First-principles data

When a Si vacancy with added 2 H near the interface of HfO2/SiO2 on Si0.75Ge0.25(001) strained to Si (3.1 Å below interface 1 on the Si0.75Ge0.25 side, top SiO2/Si0.75Ge0.25(001) interface) is calculated with DFT-r2SCAN (remark: one site in one model; not checked against measurements), the binding energy (positive if bound) relative to 2 separate atoms of interstitial H 6.6 Å into the Si0.75Ge0.25 (Fermi level at the VBM of Si0.75Ge0.25) is 4.29 eV.